With HSE, we obtain for BeZn3Te4 (No. 121) (biaxially strained by -1% in the (001) plane) a calculated smallest direct gap of 2.757 eV.